First-principles data

reaction [WO₃(OH)]⁻(aq) + C₆H₅NO₂(aq) ⇌ [WO₂(C₆H₄NO₂)(OH)₂]⁻(aq), ligand, in any protonation state: picolinate; ωB97M-V/SMD//B3LYP-D4 with 12 explicit outer waters (remark: not checked against measurements, and ωB97M-V/SMD's mean absolute error on binding constants is 2.5 log units); log K_eq at 25 °C 4.1; Δ_rG° at 25 °C -23.6 kJ/mol
the aqueous cleavage of the Ta-O bond of TaO(OH)2-OTaO(OH)2 (a cluster model of Ta2O5) by HF2⁻, 2 further explicit waters, etchant at 1 mol/L, a path on which the metal first binds the new group; PBE0-D3(BJ)/SMD//B3LYP-D4 (remark: this method missed its lab check; the metal has fewer neighbors than in many solids, so may react far more easily than its film; the metal may hold too few waters; ωB97M-V's barriers on metals are below measured ones; forms with a further bridge, which can be much lower, were left out); activation free energy at 25 °C (largest rise from the reactants or any earlier minimum) 63.7 kJ/mol; log₁₀(k_TST/s⁻¹) per bond (25 °C, [etchant] = 1 M) 1.6
2H-MoS2 (P63/mmc) with Sb on 6.25% of the S sites (2.3×10²¹ cm⁻³), bulk layered crystal, periodic array of neutral dopants, at the undoped r2SCAN+rVV10 lattice, no spin-orbit coupling; r2SCAN on r2SCAN+rVV10 geometries (remark: not checked against measurements; its carriers are neither clearly free nor bound); energy of the conduction valley at K relative to the band edge in the undoped host 0.064 eV
single Pt adatom on a freestanding 1T-HfSe₂ monolayer; dielectric-dependent range-separated hybrid r2SCAN (remark: such values missed their lab check); acceptor level (0/1−) above E_v 1.69 eV; acceptor level (0/1−) below E_c 0.36 eV; absolute (0/-1) transition level (vacuum level = 0) -4.80 eV
polar orthorhombic hafnium dioxide (Pca2₁, #29), defect pair of Ta incorporated on the Hf sublattice and La incorporated on the Hf sublattice, charge -1, spin 1/2, about C1 symmetry, nucleus: O with 2 Hf at 2.06 to 2.16 Å, 1 Ta at 2.17 Å and 1 La at 2.89 Å, 2.17 Å from the atom with the most spin; DD-PBE0 on HSE06 geometries (remark: the electron may be partly the host's own); isotropic ¹⁷O HFCC 1.44 MHz; anisotropic ¹⁷O hyperfine coupling constant b (A∥ = a + 2b) -4.21 MHz; quadrupolar coupling constant χ of oxygen-17 1.41 MHz; local spin population from Voronoi analysis 0.048 electrons
polar Pca2_1 Hf₀.₅Zr₀.₅O₂(001) slab between the (110) faces of two molybdenum electrodes shorted together, 8 cation planes thick, ordered alloy, bcc Mo strained to fit the film, abrupt single-domain model, polarization counted from cubic fluorite, with 1/2 F added for each outermost cation at its top interface, at the bottom electrode; r2SCAN+rVV10 (remark: this method missed its lab check; includes any change in the interface's bonding); electron barrier with polarization pointing away from the electrode minus that with it pointing toward the electrode 0.01 eV; effective screening length 0.001 Å
Bi adatom on Mo(100); transition-state theory on PBEsol (remark: the same calculation in r2SCAN+rVV10 missed its lab check on barriers); hop frequency per pathway in the easiest direction at 25 °C 7e-06 s⁻¹; hop frequency per pathway in the easiest direction at 100 °C 0.024 s⁻¹; hop frequency per pathway in the easiest direction at 250 °C 250 s⁻¹; hop frequency per pathway in the easiest direction at 400 °C 42000 s⁻¹
hafnium zirconate (Pc, #7), defect pair of an O vacancy defect and Sc incorporated on the Hf sublattice, on the O sublattice with 2 Hf and 1 Zr neighbours, average bond length 2.11 Å, total magnetization 0 μB for q = +1 and 1 μB for q = 0; HSE06; mass-weighted atomic displacement between the relaxed +1 and 0 charge states 2.83 amu^½ Å; maximum atomic displacement between charge states +1 and 0 0.20 Å
wurtzite aluminium nitride, Pd incorporated on the Al sublattice, charge -1, spin 1, about Cs symmetry, nucleus: Pd with 4 N at 2.13 to 2.16 Å, part of the defect and with the most spin; DD-PBE0 on HSE06 geometries (remark: transition-metal guests' couplings missed their lab check; the orbital term is left out, and may be large); Fermi contact hyperfine coupling of ¹⁰⁵Pd 69.5 MHz; anisotropic hyperfine parameter b for ¹⁰⁵Pd (A∥ = a + 2b) -10.9 MHz
CuCl₂(001), reaction Cu* + PF3(g) → Cu(PF3)* at a top Cu atom (originally bonded to 4 Cl), 1.67 nm² surface cell; RPBE//r2SCAN+rVV10 (remark: not checked against measurements; a lower magnetic state may exist; a state may be metastable; its electronic state is in doubt); reaction energy of the ligand's uptake 0.81 eV
zinc-blende SiGe, defect pair of P incorporated on the Si sublattice and P incorporated on the Ge sublattice, an ordered alloy, charge +1, spin 1/2, about C3v symmetry, nucleus: P with 3 Si at 2.30 Å, part of the defect, 2.68 Å from the atom with the most spin; HSE06 (remark: the isotropic part lacks core polarization); ³¹P isotropic hyperfine interaction a_iso 875 MHz; ³¹P anisotropic hyperfine coupling constant b (A∥ = a + 2b) 91.6 MHz
clean TiN(100), N atom (in H3N2; bonded to 2 H and N, and to Ti of the surface) of the adsorbed product of the step N2H4 → NHNH2* + H* (N2H4 dissociates at a bond to H), adsorbed at an areal density of 0.86/nm²; PBEsol ΔSCF on r2SCAN+rVV10 geometries (remark: not checked against measurements; the program warned about the relaxation's electronic state; the product may have lower forms); E_B(N 1s) + Φ(adsorbate-free surface) − E_B(N 1s, N bonded to 2 H and N in N₂H₄ gas) -2.38 eV